Computed values

reactant complex of the gas-phase oxidative addition Pt(CH3)2(cod) + HBr → PtH(CH3)2(cod)Br, singlet; cod: 1,5-cyclooctadiene by ωB97X-D3(BJ) => length of the Br–H bond that is cleaved in the reaction 1.46 Å, Mayer bond index of the Br-H bond that the reaction cleaves 0.80, r(Pt–Br) for the bond made in the reaction 3.61 Å, Pt-Br Mayer bond order (bond formed by the reaction) 0.12, r(Pt–H) for the bond made in the reaction 2.15 Å, Pt-H Mayer bond order (bond formed by the reaction) 0.12